tetragonal yttrium gold silicide (Y2AuSi2) [P4/mbm, no. 127], (100) slab, 13.6 Å thick layer; DFT (r2SCAN); mean nearest-neighbour distance 2.666 Å; separation of the film's two opposite outermost atomic planes 12.53 Å; minimum distance between any two atoms 2.401 Å
orthorhombic Ni2PO5 [Fddd, no. 70], C_P, substitution level 1/4; DFT (r2SCAN); density of electronic states g(E) within roughly 0.4 eV on either side of the Fermi level 0.351 states/eV per atom; total spin magnetic moment of the cell 0.005 μB; largest on-site spin moment 1.367 μB
rhombohedral lithium strontium arsenide (Li4SrAs2) [R-3m, no. 166]; PET-OMAD-S+D3(BJ) (machine-learned potential); compression modulus 43 GPa
trigonal lead manganese chloride (PbMn2Cl6) [P-31m, no. 162], (11-20) slab, 9.7 Å thick layer; hybrid DFT (HSE06); mean nearest-neighbour distance 2.525 Å; separation of the film's two opposite outermost atomic planes 8.949 Å; minimum distance between any two atoms 2.436 Å